PET-OMat-S (machine-learned potential) run on BaCa3Al8 (P3m1), Hf_{Ca} defect (next to 12 Al, 3 Ba and 1 Ca), 1 in every 9 substituted finished: substitutional energy = 0.87 eV
HISS run on InGa7N7As (Pm), V_{N} (q = 0) defect (site 5 of 7), calculated in a cell of 32 atoms finished: density of states N(E) averaged over approximately EF ± 0.4 eV = 0.093 states/eV per atom
r2SCAN meta-GGA run on Ti4CuAl (P4/mmm), Al_{Cu} (q = 0) defect, pure-element reservoirs, 24-atom supercell finished: defect formation enthalpy ΔHf = -0.36 eV
DFT (PBEsol) run on ZrTi2GeO8 (Cmm2), (010)-oriented surface, 9.9 Å thick finished: E_vac − E_CBM = 6.01 eV
HSE06 hybrid DFT run on Sr2CuO3 (Immm), C substituting for O (next to 1 Cu), 1 in 15 (remark: doubtful: it includes the strain energy of another functional's geometry) finished: substitutional energy = 7.93 eV
DFT (PBEsol) run on Mg2ZnS2Se (Cmc2_1), (100)-oriented surface, 17.9 Å thick finished: surface formation energy = 0.58 J/m²
MACE-MPA-0 (machine-learned potential) run on Y3NiSn5 (P-62m) (remark: without LO-TO splitting) finished: ω_max(Γ) = 162 cm-1
mBEEF run on AcScTeO6 (P312), Li_{i} (q = 0) defect, pure-element reservoirs, 27-atom supercell (remark: doubtful: it includes the strain energy of another functional's geometry) finished: defect formation enthalpy ΔHf = -0.62 eV